formula, symmetry, case, theory, result
GaRuCa2N, "P4/mmm, no. 123", -, PBEsol, ΔEf -0.54 eV atom⁻¹
3R-copper indium oxide, -, -, HSE06, computed direct band gap 2.617 eV
GaMn3Hf2, "R-3m, no. 166", +0.5% biaxial strain in the (0001) plane, r²SCAN, DOS within ~0.2 eV of EF 0.796 states/eV per atom; strain-induced change in total energy 0.846 meV/atom; average in-plane stress (tensile positive) 1.905 GPa
In2YNaBr6, "R3, no. 146", +3.6% shear strain between [0001] and [11-20], PBEsol, softest optical mode frequency at q = 0 (negative if unstable) 38.45 cm⁻¹; mean electronic dielectric constant ε∞ 4.111; polarization-averaged long-wavelength refractive index 2.028